First-principles data

- stannite CCdTS in I-42m, no. 121, substitutional Mo impurity at the Sn site (Mo_Sn), 1 of 5 replaced: r2SCAN meta-GGA total magnetization of the cell 2.003 μB, maximum spin magnetic moment on a single atom 1.515 μB
- Sc₂ZrIr₉ in P4/mmm, no. 123, neutral vacancy on the Sc sublattice (V_Sc), 24-atom simulation cell, with respect to the elemental phases: PET-OMAD-S (machine-learned potential) E_form 5.10 eV
- ScSe₂ in P-1, no. 2, sheet, number of layers: 1: rVV10 conduction band minimum below the vacuum level 4.63 eV
- RbTlAu₂I₄ in I222, no. 23: SCAN+rVV10 orientationally averaged effective hole mass (harmonic average) 1.555 m₀
- ZnCd₅B₂P₂O₁₄ in P1, no. 1: GGA-PBEsol cell volume per atom 12.9 Å^3/atom
- Ge₃Se₂Te in P3m1, no. 156: r2SCAN+rVV10 calculated widest gap in the density of states around EF 0.510 eV, calculated energy of the lowest unoccupied state relative to the highest occupied state 0.510 eV
- (11-20) LaPdCuGa surface in R3m, no. 160, thickness t = 8.7 Å: HSE12s calculated Eg 0.00 eV
- PdNi₅ in P-3m1, no. 164: EAM (force field) elastic tensor component C44 57.42 GPa, Hill-averaged Poisson ratio 0.320